4H-carborundum, Ti_Si-V_Si, 4H polytype, charge -3, spin 1/2, on the hexagonal site of Si and the quasi-cubic site of Si, about C1 symmetry, nucleus: Ti with 4 C at 1.85 to 2.19 Å, part of the defect, 4.32 Å from the atom with the most spin / r2SCAN on HSE06 geometries (remark: not checked against measurements) / quadrupole coupling eQVzz/h of ⁴⁷Ti: -47.8 MHz
monoclinic hafnium(IV) oxide (P2_1/c), Ti_Hf-V_O, charge -2, spin 1, on the O site with 4 Hf at a mean 2.20 Å, about C1 symmetry, nucleus: Ti with 6 O at 2.13 to 2.29 Å, part of the defect and with the most spin / PBEsol on HSE06 geometries (remark: not checked against measurements; the sign means little, as η is near 1) / quadrupole coupling eQVzz/h of ⁴⁷Ti: 15.5 MHz